Simulation summary

Compound & Space group & Case & Functional & Remark & Result \\
\hline
PbSiC2 & I-42d & - & GW (G0W0 from PBE) & - & calculated lowest direct bandgap 1.650 eV \\
orthorhombic Nb2FeLiO6 & Pmm2 & external pressure of 8 GPa & LAK & - & electronic density of states near the Fermi level (within about 0.2 eV) 0.200 states/eV per atom; spin polarization near EF -83.46 %; maximum site-projected spin moment 3.443 μ_B \\
trigonal Pt2Rh & P-3m1 & - & r²SCAN & - & electronic density of states near the Fermi level (within about 0.2 eV) 1.836 states/eV per atom; mean carrier speed at the Fermi energy 3.633 10⁵ m/s \\
orthorhombic VY3O7 & C222_1 & - & PBE+U & - & net magnetization 0.0 μB per atom \\
monoclinic Al2In4B2Sb3As5 & C2 & - & HSE & doubtful: it includes the strain energy of another functional's geometry & energy relative to the Amm2 ordering -1.350 meV atom⁻¹ \\
hexagonal Ni6WTa & P-6m2 & - & r²SCAN & - & unit-cell edge length a 5.055 Å; unit-cell edge length c 4.272 Å; crystallographic density Dx 12.59 g/cm^3; average nearest-neighbor distance 2.505 Å; smallest first-neighbour distance of nickel 2.468 Å; longest Ni–X distance (X = first-shell neighbor) 2.606 Å \\
rhombohedral GaScMgO4 & R3m & +4.5% strain along [0001], no Poisson relaxation & GGA-PBE & - & average nearest-neighbor distance 2.021 Å; smallest first-neighbour distance of magnesium 2.007 Å; longest Mg–X distance (X = first-shell neighbor) 2.073 Å \\
Ga2SeTe2 & - & sheet & PET-OMat-S (machine-learned potential) & - & formation energy per atom -0.2 eV atom⁻¹ \\